{"formula": "monoclinic Co3NiAg2Al15", "sg": "Cm", "xc": "MACE-MPA-0 (machine-learned potential)", "B_0 [GPa]": 99}
{"formula": "trigonal Hf2NbC3", "sg": "P-3m1", "case": "Sc(Nb), 1 of 4 replaced", "xc": "PBEsol", "DOS within ~0.4 eV of E_F [states/eV per atom]": 0.207}
{"formula": "CdI2-type TiTe2", "case": "Ga(Ti), 1 of 9 replaced", "xc": "r2SCAN+D3(BJ)", "lattice parameter a [angstrom]": 3.810, "unit cell dimension c [angstrom]": 6.514, "mean dopant-site bond length (CN = 6) [angstrom]": 2.803, "lattice volume change on a per-atom basis [%]": 1.046}
{"formula": "hexagonal BaPtZn", "sg": "P63/mmc", "case": "neutral Zn(Pt), 36-atom cell, μ_i = μ_i(pure element)", "xc": "PBEsol", "E_f [eV]": 1.45}
{"formula": "BaIr4Si4", "sg": "I4/m", "case": "Sb substituting for Si, 1 in 12", "xc": "r2SCAN", "lattice parameter a [angstrom]": 8.859, "unit cell dimension c [angstrom]": 4.159, "mean dopant-site bond length (CN = 6) [angstrom]": 2.607, "lattice volume change on a per-atom basis [%]": 2.849}
{"formula": "triclinic InGa5PAs5", "sg": "P1", "xc": "PBEsol", "V/N [Å³ per atom]": 23.1}
{"formula": "(10-10) trigonal Zr4CN3 surface", "sg": "P-3m1", "case": "13.8-Å-thick slab", "xc": "HSE12", "remark": "doubtful: it includes the strain energy of another functional's geometry", "specific surface energy [J/m2]": 2.37}
{"formula": "delta′-Ti2N", "case": "Nb(Ti), x_Nb = 5%", "xc": "MS1", "DOS within ~0.4 eV of E_F [states/eV per atom]": 0.460}